Computed values

clean W(110), ordered monolayer of the phosphonic acid C6H6F9O3P (R-PO(OH)2 → RPO3H* + ½ H2, R = 1H,1H,2H,2H-perfluorohexyl), 3.54 molecules/nm², 1 per cell; optB88-vdW on rev-vdW-DF2 geometries (remark: this kind of calculation missed its lab check; such changes were mostly too negative; noisy by about 0.05 eV); change in work function on coating: -0.97 eV
bare Cu(111), ordered monolayer of the carboxylic acid C3H6O2 (R-COOH → RCOO* + ½ H2, R = ethyl), 5.21 molecules per nm², 2 per cell; r2SCAN+rVV10 on rev-vdW-DF2 geometries (remark: this kind of calculation missed its lab check; such changes were mostly too negative); change in work function on coating: -1.09 eV
clean Ru(0001), ordered monolayer of the carboxylic acid C9H18O2 (R-COOH → RCOO* + ½ H2, R = octyl), 4.54 molecules/nm², 2 per cell; r2SCAN+rVV10 on rev-vdW-DF2 geometries (remark: this kind of calculation missed its lab check; such changes were mostly too negative); change in work function on coating: -1.51 eV
pristine m-HfO₂(001), ordered monolayer of the thiol C8H18S (R-SH → RS* + H*, R = octyl, H* on a surface anion), 2.53 molecules/nm², 2 per cell; BEEF-vdW on rev-vdW-DF2 geometries (remark: this kind of calculation missed its lab check; such changes were mostly too negative; includes a rearrangement of the surface); change in work function on coating (the step in the vacuum level, with no band bending): -0.48 eV
clean Co(0001), ordered monolayer of the carboxylic acid C7H6O2 (R-COOH → RCOO* + ½ H2, R = phenyl), 3.81 molecules/nm², 2 per cell; BEEF-vdW on rev-vdW-DF2 geometries (remark: this kind of calculation missed its lab check; such changes were mostly too negative); change in work function on coating: -1.42 eV
bare monoclinic WO3(001), ordered monolayer of the phosphonic acid C12H11O3P (R-PO(OH)2 → RPO3H* + H*, R = biphenyl-4-yl, H* on a surface anion), 1.84 molecules per nm², 1 per cell; BEEF-vdW on rev-vdW-DF2 geometries (remark: this kind of calculation missed its lab check; such changes were mostly too negative; protons moved, so the layer isn't quite the equation's product); change in work function on coating (the step in the vacuum level, with no band bending): -1.10 eV
clean α-Al₂O₃(0001) surface, ordered monolayer of the phosphonic acid C4H11O3P (R-PO(OH)2 → RPO3H* + H*, R = butyl, H* on a surface anion), 2.56 molecules/nm², 1 per cell; rev-vdW-DF2 (remark: this kind of calculation missed its lab check; such changes were mostly too negative; protons moved, so the layer isn't quite the equation's product; includes a rearrangement of the surface); change in work function on coating (the step in the vacuum level, with no band bending): -0.46 eV
bare rutile TiO2(110), ordered monolayer of the phosphonic acid C12H27O3P (R-PO(OH)2 → RPO3H* + H*, R = dodecyl, H* on a surface anion), 3.49 molecules per nm², 2 per cell; r2SCAN+rVV10 on rev-vdW-DF2 geometries (remark: this kind of calculation missed its lab check; sensitive to the slab's thickness; such changes were mostly too negative; protons moved, so the layer isn't quite the equation's product); change in work function on coating (the step in the vacuum level, with no band bending): -1.48 eV
bare Cu2O(111), ordered monolayer of the carboxylic acid C7H5F9O2 (R-COOH → RCOO* + H*, R = 1H,1H,2H,2H-perfluorohexyl, H* on a surface anion), 2.15 molecules per nm², 2 per cell; r2SCAN+rVV10 on rev-vdW-DF2 geometries (remark: this kind of calculation missed its lab check; such changes were mostly too negative; a non-stoichiometric surface may be more stable; protons moved, so the layer isn't quite the equation's product; includes a rearrangement of the surface); change in work function on coating (the step in the vacuum level, with no band bending): -0.46 eV
clean Mo(110), ordered monolayer of the thiol C4H10S (R-SH → RS* + ½ H2, R = butyl), 4.77 molecules/nm², 1 per cell; rev-vdW-DF2 (remark: this kind of calculation missed its lab check; such changes were mostly too negative); change in work function on coating: -2.26 eV
unmodified TiN (100) surface, ordered monolayer of the carboxylic acid C3H6O2 (R-COOH → RCOO* + ½ H2, R = ethyl), 3.74 molecules/nm², 1 per cell; rev-vdW-DF2 (remark: this kind of calculation missed its lab check; such changes were mostly too negative); change in work function on coating: 0.07 eV